First-principles data

Task: estimate the ωB97M-V//r2SCAN+rVV10 result for the reaction H* + H* → H2(g) (recombinative desorption) at an atom of a step's edge and a top atom bonded to it (C-H and Si-H) on H-covered 4H-SiC(0001) with bilayer steps (2.62 nm² cell) (remark: r2SCAN+rVV10 missed its lab check on barriers).
Answer: activation barrier 3.65 eV and reverse barrier (from the adsorbed products) 0.68 eV